Simulation summary

Q: What does r²SCAN give for HfZrNiSi3 (space group Amm2)?
A: The D_calc is 7.029 g/cm³, the mean distance to the closest neighbouring atom is 2.536 angstrom, the a is 3.667 angstrom, the unit-cell parameter b is 3.716 angstrom, the cell parameter along the c axis is 14.31 angstrom and the average distance from the Zr site to its 10 nearest neighbors is 2.769 angstrom.

Q: What does r²SCAN give for CaAl2Si2-type BaMg2As2 (space group P-3m1)?
A: The D_calc is 4.136 g/cm³, the mean distance to the closest neighbouring atom is 2.829 angstrom, the a is 4.480 angstrom, the cell parameter along the c axis is 7.756 angstrom and the average distance from the As site to its 4 nearest neighbors is 2.705 angstrom.

Q: What does r²SCAN give for orthorhombic Hf₂CoSn₃ (space group Cmmm)?
A: The D_calc is 9.283 g/cm³, the mean distance to the closest neighbouring atom is 2.806 angstrom, the a is 6.218 angstrom, the unit-cell parameter b is 9.732 angstrom, the cell parameter along the c axis is 4.565 angstrom and the average distance from the Hf site to its 10 nearest neighbors is 2.944 angstrom.

Task: estimate the PBEsol result for orthorhombic Ru₅Ga (space group Cmmm).
Answer: D_calc 11.73 g/cm³, mean distance to the closest neighbouring atom 2.601 angstrom, a 3.746 angstrom, cell parameter along the c axis 3.769 angstrom and average distance from the Ru site to its first coordination shell 2.801 angstrom

Task: estimate the r²SCAN+D3(BJ) result for rhombohedral AgGaSSe (space group R3m).
Answer: D_calc 5.079 g/cm³, mean distance to the closest neighbouring atom 2.434 angstrom, a 3.960 angstrom, cell parameter along the c axis 41.70 angstrom and average distance from the Ag site to its 4 nearest neighbors 2.425 angstrom

Q: What does r²SCAN give for Hf3ZrGeSi (space group C2)?
A: The D_calc is 10.55 g/cm³, the mean distance to the closest neighbouring atom is 2.754 angstrom, the a is 5.263 angstrom, the unit-cell parameter b is 9.310 angstrom, the cell parameter along the c axis is 5.362 angstrom and the conventional unit cell angle β is 119.4 deg.

Task: estimate the PBEsol result for rhombohedral CeNiO₃ (space group R3̄c) (remark: not the ground state; doubtful).
Answer: D_calc 7.625 g/cm³, mean distance to the closest neighbouring atom 2.008 angstrom, a 5.449 angstrom, cell parameter along the c axis 12.54 angstrom and average distance from the Ce site to its 9 nearest neighbors 2.522 angstrom

Task: estimate the r²SCAN result for trigonal Sc₅YN₆ (space group P3̄m1).
Answer: D_calc 4.592 g/cm³, mean distance to the closest neighbouring atom 2.281 angstrom, a 3.236 angstrom, cell parameter along the c axis 15.86 angstrom and average distance from the Y site to its 6 nearest neighbors 2.369 angstrom